In₂O₃ (amorphous), In atom (bonded to 4 O at 2.04 to 2.12 Å), defect-free, quenched sample 3 by DFT (r2SCAN) (remark: such values missed their lab check, which had only other elements; a learned potential made the glass) → ¹¹⁵In quadrupolar coupling constant C_Q 186 MHz, EFG asymmetry parameter η 0.69